Computed values

With HSE06, we obtain for a substitutional Ga impurity at the In site in Y6FeIn2 [P-62m, No. 189] (1-in-6 replacement) a near-Fermi-level density of states (DOS, window half-width ≈ 0.4 eV) of 0.621 states/eV per atom, a spin polarization near EF of 17.82 %, a total magnetic moment per cell of 3.136 μ_B and a largest single-site spin moment (m_max) of 2.954 μ_B.
Calculations on the (010) facet of Y2Rh2Zn [Immm, No. 71] (11.6 Å thick film) with r2SCAN+D3(BJ) yield a surface formation energy of 1.80 J m⁻².